Computed values

crystal; symmetry; case; functional; remark; mean electron effective mass [electron masses]; experiment
rhombohedral GaN2Y; R-3m; keeping the ScGaN2 lattice; TPSS; -; 0.37; -
trigonal AlGa5P6; P3m1; uniaxial strain ∥ [1-100]: +1%, transverse dimensions constant; DFT (LDA); -; 0.16; -
hexagonal AgRb5Te3; P-62m; at 4 GPa; PBE+D3(BJ); -; 0.22; -
InAl3B4N8; Pmm2; -; PBE+D3(BJ); -; 0.56; -
tetragonal Ge4Si3Sn; P-4m2; uniaxial strain ∥ [001]: +1.6%, transverse dimensions constant; DFT-r2SCAN; -; 0.29; -
rhombohedral GaO3Sc; R32; -; DFT-PBE; -; 0.45; -
rhombohedral Mg2S4SeZn3; R3m; +1.5% [11-20] uniaxial strain; DFT-PBEsol; -; 0.17; -
monoclinic GeO6Si2; C2; uniaxial strain ∥ [001]: +2.4%, transverse dimensions constant; DFT-PBEsol; -; 0.53; -
monoclinic CdGe2O7Sn; C2; (001) plane strained biaxially by -1.6%; r2SCAN+rVV10; -; 0.27; -
monoclinic Ge3N8Si3; Pm; -; DFT-PBE; -; 0.44; -
β-AlCuO2; -; (010) plane strained biaxially by +2%; DFT-PBEsol; -; 0.69; -
Sn3SiO8; Pmm2; -; DFT-PBEsol; -; 0.22; -
monoclinic AlAs3GaIn; Cm; -; DFT (LDA); -; 0.03; -
monoclinic Ge3O8Si; P2/m; -; DFT-PBE; -; 0.26; -
rhombohedral Li2NbO6Ta; R-3; (0001) plane strained biaxially by +1%; DFT-PBE; -; 0.60; -
GaAl5Sb6; Cm; -; DFT-PBEsol; -; 0.10; -
rhombohedral Al2LaO6Y; R32; (0001) plane strained biaxially by -2.4%; DFT-r2SCAN; -; 1.11; -
rhombohedral P2PbSn; R3m; -; PBE+D3(BJ); -; 0.39; -
tetragonal AlGa2N4Sc; P-42m; (001) plane strained biaxially by +1%; GLLB-SC; -; 0.27; -
rhombohedral AlAs5Ga3In; R3m; -; r2SCAN+rVV10; -; 0.04; -
rhombohedral B4Co3LaO12; R32; -; DFT-PBEsol; -; 1.72; -
anatase (O2Ti); -; (110) plane strained biaxially by -1%; DFT-PBEsol; -; 0.55; unstrained O2Ti (anatase, I41/amd): electron mass 1 m_e (single crystal)
monoclinic HfO4Zr; P21/c; -; DFT-PBE; doubtful; 0.78; -
trigonal LaO3Sc; P3m1; -; DFT-PBE; -; 1.05; -
rhombohedral AuC2N2Na; R-3; -; DFT-PBEsol; -; 0.20; -
rhombohedral BaMgSTe; R3m; -; optB86b-vdW; doubtful; 0.45; -
monoclinic As2Ga2Sr; P21/c; -; GLLB-SC; -; 0.36; -
cubic perovskite NaO3Ta; -; +3% biaxial strain in (001), no Poisson relaxation; DFT-r2SCAN; doubtful; 0.44; -
orthorhombic Cd2MgS2Se; Imm2; -; DFT-PBE; -; 0.16; -
orthorhombic HfO6Sr2Ti; Amm2; -; DFT-PBE; doubtful; 1.91; -
tetragonal GeSi11; P-4m2; (001) plane strained biaxially by +2.4%; GFN1-xTB (tight binding); doubtful: the gap is so narrow that the bands may be inverted; 0.39; -
MgCdSn2O6; Cm; -3% uniaxial strain along [100]; DFT-r2SCAN; -; 0.25; -